wet-etch step in which aqueous OH⁻ breaks the Si-O bond of the SiO₂ cluster model SiF₃-OSi(OH)₃, associative pathway, 3 additional explicit waters, etchant concentration 1 mol/L / PBE0-D3(BJ)/SMD//B3LYP-D4 (remark: this method missed its lab check) / reactant-complex free energy at 25 °C, referenced to the free reactants: -25.6 kJ mol⁻¹ / ΔG for forming the first intermediate, an adduct, from the separate reactants at 25 °C: -83.2 kJ mol⁻¹ / relative free energy of TS2 at 25 °C (Si-O bond formation, separated reactants taken as zero): -41.4 kJ mol⁻¹ / Gibbs free energy of the second intermediate (adduct) relative to the separated reactants at 25 °C: -48.0 kJ mol⁻¹ / G_rel of TS3 (breaking Si···O bond, 3 H transfers, zero at separated reactants, 25 °C): -14.4 kJ mol⁻¹ / G(product complex) − G(separated reactants) at 25 °C: -74.7 kJ mol⁻¹
Mo(HF)NF₃* on the Mo/N-terminated β-Mo₂N(001) surface / r2SCAN+rVV10//rev-vdW-DF2 (remark: the same calculation in rev-vdW-DF2 missed its lab check; some starts fell apart, so it may be short-lived) / energy of formation from Mo(s), HF(g), NH₃(g) and H₂(g): -5.27 eV
amorphous indium gallium zinc oxide with an atomic ratio of In:Ga:Zn = 1:3:6, O atom (bonded to 1 In, 1 Ga and 1 Zn; 2.84 Å from the defect) at an O vacancy holding one H (charge -1; as H on metal; the missing O was bonded to 1 Ga and 2 Zn; nearest metals Ga at 1.5 Å, Zn at 1.7 Å, Zn at 1.8 Å, Zn at 2.7 Å and Ga at 3.3 Å) / DFT-r2SCAN (remark: not checked against measurements; a learned potential made the glass; metals trap two of the electrons, and in HSE06 such forms are almost never as stable as charge +1; without the cell's charged background, about 0.2 eV higher per unit of positive charge; with the core hole its sign may differ) / initial-state O 1s core-level binding energy shift relative to the O average in the defect-free film: -0.21 eV / initial-state O 1s core-level binding energy shift relative to the same atom in the defect-free structure: 0.21 eV
amorphous In-Zn-O with In:Zn = 1:1, O atom (bonded to 1 In and 3 Zn; 3.27 Å from the defect) at an O vacancy (charge 0; the missing O was bonded to 1 In and 3 Zn; nearest metals Zn at 1.4 Å, Zn at 1.8 Å, Zn at 1.9 Å, In at 2.3 Å and Zn at 3.0 Å) / HSE06 on r2SCAN geometries (remark: such values missed their lab check; a learned potential made the glass) / ¹⁷O quadrupolar coupling constant C_Q: -2.39 MHz
Na adatom on a free-standing 1H-MoSe₂ monolayer containing a single top-layer Se vacancy, landing site for approach from below / r2SCAN+rVV10 / Bader charge of Na: 0.90 e / site-projected moment of Na (Hirshfeld scheme): 0.00 μB / total magnetic moment: 1 μB / nearest-neighbor Na–Se distance: 2.84 Å
amorphous indium gallium zinc oxide with an atomic ratio of In:Ga:Zn = 4:1:1, Zn atom (bonded to 5 O; 3.77 Å from the defect) at an O vacancy holding one H (charge -1; as H on metal; the missing O was bonded to 3 In and 1 Zn; nearest metals Ga at 1.7 Å, In at 1.7 Å, In at 2.5 Å, In at 2.9 Å and Zn at 3.2 Å) / LAK on r2SCAN geometries (remark: such values missed their lab check; a learned potential made the glass; metals trap two of the electrons, and in HSE06 such forms are almost never as stable as charge +1) / C_Q (e²qQ/h) of ⁶⁷Zn: 14.8 MHz
clean TiN(100), reaction [Cl]* + Ru(EtCp)2 → EtCp* + [Cl]Ru(EtCp) (Ru(EtCp)2 = bis(ethylcyclopentadienyl)ruthenium) at a full inhibitor layer of dichlorodimethylsilane (bound by SiMe2Cl2 → SiC2H6Cl* + Cl*; 1.7 per nm²), less one molecule per cell,, A = 1.78 nm² per cell / rev-vdW-DF2//r2SCAN+rVV10 (remark: not checked against measurements) / transition-state energy referenced to the reactants at infinite separation: 1.10 eV / Ea from the adsorbed state: 2.30 eV / ΔE_rxn (separated reactants → separated products): 2.65 eV
(001) slab in vacuum with 10 cation layers cleaved from bulk α-PbO₂-type TiO₂ (space group Pbcn), indexing cell: 4.5 × 5.5 × 4.9 Å, adsorbates: none / r2SCAN+rVV10 (remark: not checked against measurements) / average bond length d_avg in cation layer 1 from the surface (mean of both sides of the slab): 1.877 Å / average bond length d_avg in cation layer 2 from the surface (mean of both sides of the slab): 1.936 Å / average bond length d_avg in cation layer 3 from the surface (mean of both sides of the slab): 1.938 Å / average bond length d_avg in cation layer 4 from the surface (mean of both sides of the slab): 1.941 Å / average bond length d_avg in cation layer 5 from the surface (mean of both sides of the slab): 1.940 Å
amorphous InGaZnO4, O vacancy (charge +1; the missing O was bonded to 1 In, 1 Ga and 1 Zn; nearest metals Ga at 1.8 Å, In at 2.1 Å, Zn at 2.7 Å, Zn at 3.0 Å and Ga at 3.4 Å) / HSE06 on r2SCAN geometries (remark: not checked against measurements; a learned potential made the glass; this form is never the stable one in HSE06) / rms width of the whole ESR spectrum from In, Ga and H hyperfine coupling: 286.1 mT / standard deviation of the complete electron paramagnetic resonance line shape from hyperfine coupling to all indium, gallium and hydrogen nuclei but the single largest contributor: 33.6 mT / participation ratio P of the spin distribution (~170-atom cell, whole cell = 1): 0.044
cubic BN (boron nitride) (space group F4̄3m, cubic), B_N, global-minimum configuration found for each charge state / DD-r2SCAN (remark: the spin is unsure; not checked against measurements) / lowest eigenvalue of the elastic dipole tensor in charge state 0 (positive for lattice expansion): 8.7 eV / intermediate eigenvalue of the elastic dipole tensor in charge state 0 (positive for lattice expansion): 9.8 eV / maximum eigenvalue of the elastic dipole tensor Pij for q = 0 (positive = expansive): 16.6 eV
cleavage of hydrogen from surface-bound SiH₂F, with SiHF and H both staying adsorbed, on TaSi₂(101̄2) terminated by silicon / optB88-vdW//rev-vdW-DF2 (remark: not checked against measurements; the surface itself rearranges) / ΔE_rxn (species adsorbed separately): -0.28 eV
CH2CH2CHC adsorbed on Ir(211) / rev-vdW-DF2 / net Bader charge of the adsorbate: -0.41 e / adsorbate-induced work function change, one adsorbate per 1.09 nm²: -0.52 eV / highest harmonic wavenumber of the adsorbate: 2982 cm-1
amorphous In-Zn oxide (In:Zn = 1:3), O atom (bonded to 1 In and 3 Zn; 2.76 Å from the defect) at an O vacancy holding two H (charge +2; as one H on metal and a hydroxyl; the missing O was bonded to 2 In and 2 Zn; nearest metals Zn at 1.8 Å, Zn at 2.3 Å, In at 2.5 Å, In at 2.6 Å and Zn at 2.8 Å) / DFT-r2SCAN (remark: such values missed their lab check; a learned potential made the glass; the sign means little, as η is near 1) / ¹⁷O quadrupolar coupling constant C_Q: 1.00 MHz / η (EFG): 0.97
F-43m SiGe host with thallium incorporated at 3.12% of the silicon lattice positions (7.3×10²⁰ cm⁻³), ordered alloy, periodically repeated neutral dopants, lattice constants fixed at the undoped r2SCAN values, no SOC / TASK on r2SCAN geometries (remark: not checked against measurements) / valence band edge shift due to doping (lowest split component): -0.793 eV / spectral weight in the lowest-energy level arising from valence band edge splitting: 14 % / doping-induced shift of the second-lowest VBM-derived level: 0.223 eV / second-lowest-sublevel spectral weight of the split valence band edge Ev: 84 %
step in which adsorbed CHC(CF₃)O and adsorbed O react to give adsorbed CC(CF₃)O and adsorbed OH on Ru(0001) / optB88-vdW//rev-vdW-DF2 (remark: not checked against measurements) / ΔE_rxn (species adsorbed separately): 0.58 eV
amorphous In-Ga-O with In:Ga = 1:1, H atom (neighbours Ga at 1.92 Å (which has 4 O); nearest O at 2.11 and 2.18 Å) with the most spin in its sphere at interstitial H (charge 0; as H on metal; nearest metals Ga at 1.9 Å, Ga at 2.5 Å, In at 2.7 Å, Ga at 2.7 Å and In at 2.7 Å) / DFT-r2SCAN (remark: a learned potential made the glass; this form is never the stable one in HSE06) / s-projected atomic spin population (PAW sphere): 0.294 electrons